DFT results

[DFT-HSE06] O interstitial near the Al2SiO5/GaN(0001) interface, 3.1 Å into the amorphous Al2SiO5 from interface 2, the N face, (000-1), of GaN against Al2SiO5, bonded to 1 Al + 1 O at charge +1, bonded to 1 Al + 1 Si at charge -2 (remark: one site in one model; this method missed its lab check): isotropic 17O hyperfine splitting constant of the atom bearing the most spin density, in the +1 charge state = -65.8 MHz
[DFT-HSE06] interstitial O near the interface of SiO2 on Si(111), 2.9 Å into the amorphous SiO2 from interface 1, bonded to 1 O + 1 Si at charge 0, bonded to 2 Si at charge -2 (remark: one site in one model; this method missed its lab check): isotropic 17O hyperfine splitting constant of the atom bearing the most spin density, in the -1 charge state = -43.6 MHz